At the GGA-PBEsol level, LiCo<sub>2</sub>S<sub>2</sub>O<sub>2</sub> [No. 8] shows an a of 10.29 Å, a lattice constant b of 6.061 Å, a unit-cell parameter c of 6.342 Å and a β (conventional cell) of 124.3 °.
At the rev-vdW-DF2 level, MnTiSe<sub>3</sub> [No. 160] (remark: not the ground state) shows an a of 3.586 Å, a unit-cell parameter c of 27.74 Å, a ρ of 5.477 g cm⁻³, an avg. NN distance r<sub>NN</sub> of 2.536 Å and an average spacing between adjacent layers of 9.247 Å.
According to GGA-PBEsol, Ti<sub>2</sub>Pt<sub>2</sub>AlAs [No. 31] has an a of 3.851 Å, a lattice constant b of 6.380 Å, a unit-cell parameter c of 7.518 Å, a ρ of 10.57 g cm⁻³, an avg. NN distance r<sub>NN</sub> of 2.515 Å and a minimum nearest-neighbour distance of 2.441 Å.
At the GGA-PBEsol level, TaWMoP<sub>3</sub> [No. 38] shows an a of 3.214 Å, a lattice constant b of 3.237 Å and a unit-cell parameter c of 16.88 Å.
At the GGA-PBEsol level, FePtNi [No. 156] shows an a of 2.641 Å and a unit-cell parameter c of 6.249 Å.
At the GGA-PBE level, P substituting for C in Zr3CN2 [P-1] (1 in 4) shows an a of 3.319 Å, a lattice constant b of 5.739 Å, a unit-cell parameter c of 8.772 Å, an avg. dopant–NN distance (6 neighbors) of 2.468 Å and a volumetric strain based on volume per atom of 3.490 %.
According to GGA-PBEsol, B substituting for Ge (site 5 of 6) in Ge3Si3C2 [Pmm2] (8.33% B) has an a of 3.417 Å, a lattice constant b of 3.491 Å, a unit-cell parameter c of 20.11 Å, an avg. dopant–NN distance (4 neighbors) of 2.023 Å and a volumetric strain based on volume per atom of -3.423 %.
At the PBE+D3(BJ) level, the P<sub>O</sub> defect (site 1 of 3) in SeO<sub>2</sub> (selenious anhydride) [No. 26] (1 in every 16 substituted) shows an a of 5.399 Å, a lattice constant b of 4.667 Å, a unit-cell parameter c of 7.508 Å, a d<sub>avg</sub> (doped site to nearest atom) of 2.295 Å and a volumetric strain based on volume per atom of 5.567 %.
According to r²SCAN, the Zn<sub>In</sub> defect (site 1 of 2) in In<sub>2</sub>GaN<sub>3</sub> [No. 156] (1 in every 8 substituted) has an a of 3.385 Å, a unit-cell parameter c of 8.396 Å, an avg. dopant–NN distance (4 neighbors) of 2.037 Å and a volumetric strain based on volume per atom of -2.425 %.
According to GGA-PBE, In<sub>3</sub>Ga<sub>3</sub>Al<sub>2</sub>N<sub>8</sub> [No. 156] has an a of 3.323 Å and a unit-cell parameter c of 21.82 Å.
At the r²SCAN level, rock-salt lead monoselenide [No. 225] shows an a of 6.181 Å, a ρ of 8.050 g cm⁻³, an avg. NN distance r<sub>NN</sub> of 3.090 Å and a mean nearest-neighbour (NN) distance of lead for a coordination number of 6 of 3.090 Å. Experiment gives PbSe (Fm-3m) a = 6.117 Å (cubic) and a density of 8.269 g/cm³ (clausthalite, X-ray).
At the PBE+D3(BJ) level, the Cl<sub>S</sub> defect (site 3 of 4) in Sb<sub>4</sub>S<sub>4</sub>BrI<sub>3</sub> [No. 6] (1 in every 8 substituted) shows an a of 8.377 Å, a lattice constant b of 4.045 Å, a unit-cell parameter c of 10.04 Å, an avg. dopant–NN distance (3 neighbors) of 2.855 Å and a volumetric strain based on volume per atom of 0.561 %.
According to GGA-PBE, Hg substituting for Al (site 4 of 4) in GaAl4Sb5 [R3m] (1 in 16) has an a of 4.409 Å, a unit-cell parameter c of 54.22 Å, an avg. dopant–NN distance (4 neighbors) of 2.806 Å and a volumetric strain based on volume per atom of 0.687 %.
According to GGA-PBEsol, the As<sub>Sn</sub> defect (next to 2 Ge and 2 Sn) in Sn<sub>2</sub>GeSi [No. 25] (12.5% As substitution) has an a of 4.198 Å, a lattice constant b of 4.262 Å, a unit-cell parameter c of 6.072 Å, an avg. dopant–NN distance (4 neighbors) of 2.646 Å and a volumetric strain based on volume per atom of -1.520 %.
According to r²SCAN, In<sub>2</sub>GaAlO<sub>6</sub> [No. 187] has an a of 3.292 Å and a unit-cell parameter c of 11.97 Å.
At the GGA-PBEsol level, S substituting for Se (6-fold site) in a sheet of LiSbSe2 (1 in 16) shows an a of 3.959 Å, a geometric thickness (center to center of the outermost atoms) of 8.700 Å, an avg. dopant–NN distance (6 neighbors) of 2.696 Å and an areal strain based on area per atom of -0.189 %.
According to PBE+D3(BJ), HfTiSSe3 [P3m1] has an a of 3.576 Å and a unit-cell parameter c of 11.79 Å.
According to GGA-PBEsol, CdZnTe<sub>2</sub> [No. 122] has an a of 6.295 Å, a unit-cell parameter c of 12.47 Å, a ρ of 5.818 g cm⁻³, an avg. NN distance r<sub>NN</sub> of 2.677 Å and a minimum nearest-neighbour distance of 2.633 Å.
According to r²SCAN, W<sub>2</sub>Ag [No. 69] has an a of 3.192 Å, a lattice constant b of 4.390 Å, a unit-cell parameter c of 13.99 Å, a ρ of 16.11 g cm⁻³, an avg. NN distance r<sub>NN</sub> of 2.714 Å and a minimum nearest-neighbour distance of 2.714 Å.
At the r²SCAN level, a sheet of C shows an a of 2.458 Å and a geometric thickness (center to center of the outermost atoms) of 0.000 Å.
At the r²SCAN+D3(BJ) level, BiSb3Se3Te3 [Cm] shows an a of 7.242 Å, a lattice constant b of 4.181 Å and a unit-cell parameter c of 20.19 Å.
According to GGA-PBE, the Mn<sub>Al</sub> defect in Cr3Si-type Mo<sub>3</sub>Al (1 in every 8 substituted) has an a of 4.968 Å, an avg. dopant–NN distance (12 neighbors) of 2.764 Å and a volumetric strain based on volume per atom of -0.148 %.
At the GGA-PBEsol level, the As<sub>Si</sub> defect (next to 3 Mn and 6 Sc) in ScMnSi [No. 189] (16.7% As substitution) shows an a of 6.449 Å, a unit-cell parameter c of 3.783 Å, an avg. dopant–NN distance (9 neighbors) of 2.673 Å and a volumetric strain based on volume per atom of 0.242 %.
According to GGA-PBE, InGaAl4N6 [P3m1] has an a of 3.210 Å and a unit-cell parameter c of 15.71 Å.
According to r²SCAN, Ba4Zr2HfTiO12 [I4mm] has an a of 8.284 Å and a unit-cell parameter c of 8.298 Å.
At the r²SCAN level, ScZrGa<sub>2</sub>Ge<sub>2</sub> [No. 5] shows an a of 3.887 Å, a lattice constant b of 13.88 Å and a unit-cell parameter c of 3.976 Å.
According to GGA-PBE, a zinc atom occupying a boron lattice site in boron nitride (BN) [F-43m] (6.25% Zn) has an a of 3.686 Å, an avg. dopant–NN distance (4 neighbors) of 1.849 Å and a volumetric strain based on volume per atom of 5.188 %.
At the GGA-PBE level, the Te<sub>Sb</sub> defect in wurtzite indium monoantimonide (5.56% Te substitution) shows an a of 4.723 Å, a unit-cell parameter c of 7.648 Å, an avg. dopant–NN distance (4 neighbors) of 2.994 Å and a volumetric strain based on volume per atom of 1.111 %.
At the GGA-PBE level, Li3LaPSb [P3m1] shows an a of 4.448 Å, a unit-cell parameter c of 7.195 Å, a ρ of 4.210 g cm⁻³, an avg. NN distance r<sub>NN</sub> of 2.724 Å and a minimum nearest-neighbour distance of 2.625 Å.
According to GGA-PBEsol, W3GeSi5 [Cm] has an a of 8.519 Å, a lattice constant b of 3.223 Å, a unit-cell parameter c of 9.676 Å, a ρ of 10.33 g cm⁻³, an avg. NN distance r<sub>NN</sub> of 2.603 Å and a β (conventional cell) of 112.2 °.
According to GGA-PBE, Pt substituting for Au in NaAu2 [Fd-3m] (6.25% Pt) has an a of 7.951 Å, an avg. dopant–NN distance (6 neighbors) of 2.761 Å and a volumetric strain based on volume per atom of -0.828 %.
According to r²SCAN+D3(BJ), the Nb<sub>Sn</sub> defect (site 2 of 3) in Sn<sub>3</sub>S<sub>2</sub>Se<sub>4</sub> [No. 156] (1 in every 12 substituted) has an a of 3.773 Å, a unit-cell parameter c of 18.37 Å, an avg. dopant–NN distance (6 neighbors) of 2.565 Å and a volumetric strain based on volume per atom of -0.428 %.